Calculated properties

product-side complex in the gas-phase protolytic ligand exchange Ta(CH3O)5 + HCOOH → Ta(CH3O)4(HCOO) + CH3OH, total electron spin 0
functional: PBE0-D3(BJ)//ωB97X-D3(BJ)
remark: not checked against measurements
enthalpy change from the free reactants at 298 K: -109.7 kJ mol⁻¹

pre-reaction complex of the gas-phase protolysis NbI5 + CH3CH(CH3)OH → Nb(CH3CH(CH3)O)I4 + HI, total electron spin 0
functional: PBE0-D3(BJ)//ωB97X-D3(BJ)
remark: not checked against measurements
enthalpy change from the free reactants at 298 K: -72.1 kJ mol⁻¹

prereactive complex in the gas-phase abstraction reaction of TaCl5 with GeH3 forming TaCl4 and GeH3Cl, S = 1/2
functional: ωB97M-V//ωB97X-D3(BJ)
remark: not checked against measurements; strong spin-orbit coupling is left out
enthalpy change from the free reactants at 298 K: -29.2 kJ mol⁻¹

intermediate in the gas-phase addition of BCl3 to OsO4 to form OsO3(BCl2O)Cl, in the singlet state, with the new bonds and those yet to be cleaved
functional: PBE0-D3(BJ)//ωB97X-D3(BJ)
remark: not checked against measurements
enthalpy change from the free reactants at 298 K: 26.3 kJ mol⁻¹